DFT results

Compound, Symmetry, Functional, Result
La2IrSn, Cmcm, r2SCAN, electron occupation of the 5s subshell per tin atom 1.4; Sn 5s-band center vs. EF (occupied states) -7.29 eV; electron occupation of the 5p subshell per tin atom 2.7; Sn 5p-band center vs. EF (occupied states) -2.06 eV
tetragonal Cs₃MoF₇, "P4/mbm, #127", r2SCAN+U, effective mass of electrons 23.00 m₀